| formula | case | functional | remark | binding energy E_b of the chlorine 2p3/2 level with respect to the vacuum level of the surface without adsorbates (calibrated to one measured line) [eV] |
|---|---|---|---|---|
| OH-terminated α-cristobalite SiO₂(101) bearing 4.9 single Si–OH groups per square nanometer | Cl atom (in Cl2HOZr; bonded to Zr; one of 2 alike) of the adsorbed product of the step O-ZrCl3* + H2O → O-ZrCl2(OH)* + HCl (earlier: ZrCl4 binds at O-H and loses Cl as HCl), 0.61 nm⁻² coverage | r2SCAN ΔSCF on r2SCAN+rVV10 geometries | its lab check passed, but had no case like this; the product may have lower forms | 204.17 |
| β-Si₃N₄(0001) slab terminated by 6.0 NH₂ and 6.0 NH per square nanometer of surface | Cl atom (in Cl3Hf; bonded to Hf) of the adsorbed product of the step N-H* + HfCl4 → N-HfCl3* + HCl, 0.67 nm⁻² coverage | PBEsol ΔSCF on r2SCAN+rVV10 geometries | its lab check passed, but had no case like this; the product may have lower forms | 202.17 |